First-principles data

r2SCAN predicts that ThRhAs (space group F-43m) (on the lattice of ThRhSb) has a bulk modulus of 81 GPa.
SevenNet-l3i5 (machine-learned potential) predicts that Ir₃Si₄ (space group C2/m, #12) has a bulk modulus of 183 GPa.
EAM (force field) predicts that Cu₇Co (space group P2/m, #10) has a bulk modulus of 135 GPa.
r2SCAN predicts that Rh4PtSi2 (space group R-3m) has a bulk modulus of 210 GPa.
PET-MAD-S 1.6 (machine-learned potential) gives W₅Mo₂ (space group R3̄m, #166) a bulk modulus of 228 GPa.
PBEsol gives InMo₄Ti (space group F4̄3m, #216) a bulk modulus of 196 GPa.
HSE06 gives RuTa₄ (space group I4/m, #87) a bulk modulus of 235 GPa.
r2SCAN predicts that Ag₃Ir₂Sc₃ (space group P6̄2m, #189) has a bulk modulus of 114 GPa.
SevenNet-l3i5+D3(BJ) (machine-learned potential) predicts that ThK₄Se₄ (space group C2/m, #12) has a bulk modulus of 22 GPa.
r2SCAN gives Ni₂MoCrTi₄ (space group P4/mmm, #123) (remark: doubtful: the cells may be in different spin or electronic states, so their differences needn't come from the stated change) a bulk modulus of 172 GPa.
MACE-MPA-0 (machine-learned potential) gives W₂Hf₂C₃ (space group C2/m, #12) a bulk modulus of 224 GPa.
PBEsol predicts that Cu₃Co₄ (space group I4/mmm, #139) (on the lattice of Co4Pt3) has a bulk modulus of 82 GPa.
PET-OMat-S (machine-learned potential) gives Al₆CuIr (space group P6̄m2, #187) a bulk modulus of 115 GPa.
In experiments on Mg2Ge (Fm-3m), the bulk modulus is 54.6 GPa (Voigt average from measured stiffnesses). PBEsol gives cubic dimagnesium germanide a bulk modulus of 53 GPa.
rVV10 gives SnPAs₂ (space group R3m, #160) a bulk modulus of 36 GPa.
HSE06 predicts that Ir5Pd (space group P4/mmm) (on the lattice of Pt5Pd) has a bulk modulus of 237 GPa.
r2SCAN predicts that Y2AuAg3 (space group P4mm) has a bulk modulus of 87 GPa.
HSE06+D3 predicts that GaSCl (space group R3m, #160) (on the lattice of AlSCl) has a bulk modulus of 24 GPa.
PBEsol gives Mo₃Ti₃CN₂ (space group P31m, #157) a bulk modulus of 242 GPa.
PET-OMat-S (machine-learned potential) gives Ir₃Ti₄ (space group R3̄, #148) a bulk modulus of 193 GPa.
PET-OMat-S (machine-learned potential) gives SnFeBiSrO₆ (space group R3, #146) (remark: not the ground state) a bulk modulus of 125 GPa.
MACE-MPA-0 (machine-learned potential) predicts that RhCoZnAl (space group F-43m) has a bulk modulus of 176 GPa.
Experimentally, Sn (I4/mmm) has a bulk modulus of 56.65 GPa (body-centered tetragonal, high-pressure phase, extrapolated to zero pressure, diamond anvil XRD). r2SCAN predicts that bct Sn (space group I4/mmm) has a bulk modulus of 51 GPa.
EAM (force field) gives Ag7Pt (space group C2/m) a bulk modulus of 112 GPa.
r2SCAN gives Cr₇V (space group P4/mmm, #123) a bulk modulus of 269 GPa.
r2SCAN gives InHfSc₂ (space group P4/mmm, #123) a bulk modulus of 78 GPa.
PET-OMat-S (machine-learned potential) gives Ta₃V₂Si₄ (space group P2₁/c, #14) a bulk modulus of 190 GPa.
r2SCAN gives CoNi4Cu2 (space group C2/m) a bulk modulus of 200 GPa.
PET-MAD-S 1.6 (machine-learned potential) gives Al₂Ga₄Ca₃ (space group C2/m, #12) a bulk modulus of 51 GPa.
r2SCAN gives MoMnBa₂O₆ (space group Fm3̄m, #225) (remark: doubtful) a bulk modulus of 135 GPa.
HSE06 gives InHF₂ (space group P6₃/mmc, #194) a bulk modulus of 20 GPa.
r2SCAN predicts that Mo₅Ni (space group Cmmm, #65) has a bulk modulus of 251 GPa.